formula & symmetry & case & method & remark & theoretical bandgap of the photodiode absorber [eV] \\
\hline
orthorhombic AsCdGaS & Pmn2$_{1}$, no. 31 & wavelength: 530, thickness: 600, diameter: 10, bias: 0.5, gap: HSE06, bands: semilocal, shift: -0.17 & HSE06, with r²SCAN's spin-orbit correction and a shift set by hand & with an input set by hand & 1.36 \\
orthorhombic IrSSbSeZn & Pca2$_{1}$, no. 29 & wavelength: 430, thickness: 500, diameter: 20, bias: 1.2, gap: HSE06, bands: semilocal & HSE06, with r²SCAN's spin-orbit correction & - & 2.01 \\
rhombohedral Bi$_{2}$S$_{4}$Sn & R$\bar{3}$m, no. 166 & wavelength: 940, thickness: 800, diameter: 10, bias: 2.8, gap: HSE06, bands: hse06 & HSE06, with r²SCAN's spin-orbit correction & - & 0.53 \\
alpha-O$_{8}$W$_{2}$Zr & - & wavelength: 193, thickness: 1200, diameter: 40, bias: 3, gap: HSE06, bands: semilocal & HSE06, with r²SCAN's spin-orbit correction & - & 5.16 \\
rhombohedral AuCoO$_{2}$ & R$\bar{3}$m, no. 166 & wavelength: 500, thickness: 600, diameter: 10, bias: 0.5, gap: HSE06, bands: semilocal & HSE06, with r²SCAN's spin-orbit correction & - & 1.27 \\
hexagonal NO$_{2}$SY$_{3}$ & P6$_{3}$mc, no. 186 & wavelength: 266, thickness: 1000, diameter: 30, bias: 2, gap: HSE06, bands: semilocal & HSE06, with r²SCAN's spin-orbit correction & - & 3.33 \\
SrMgAl4C4 & P2/m & wavelength: 405, thickness: 400, diameter: 20, bias: 0.8, gap: HSE06, bands: semilocal, shift: 0.15 & HSE06, with r²SCAN's spin-orbit correction and a shift set by hand & with an input set by hand & 1.86 \\
tetragonal GaS$_{4}$Sb & I$\bar{4}$, no. 82 & wavelength: 355, thickness: 2000, diameter: 80, bias: 5, gap: HSE06, bands: semilocal & HSE06, with r²SCAN's spin-orbit correction & - & 2.79 \\
rhombohedral Ga$_{2}$O$_{3}$ & R$\bar{3}$, no. 148 & wavelength: 193, thickness: 1200, diameter: 40, bias: 3, gap: HSE06, bands: semilocal & HSE06, with r²SCAN's spin-orbit correction & - & 4.26 \\
monoclinic O$_{6}$Sn$_{2}$Th & C2/m, no. 12 & wavelength: 248, thickness: 2000, diameter: 80, bias: 5, gap: HSE06, bands: semilocal & HSE06, with r²SCAN's spin-orbit correction & - & 4.47 \\
orthorhombic AlGaN$_{2}$ & Pmc2$_{1}$, no. 26 & wavelength: 193, thickness: 2000, diameter: 80, bias: 5, gap: HSE06, bands: semilocal & HSE06, with r²SCAN's spin-orbit correction & - & 4.37 \\
orthorhombic Cd$_{2}$MgS$_{3}$ & Cmc2$_{1}$, no. 36 & - & HSE06, with r²SCAN's spin-orbit correction & - & 2.92 \\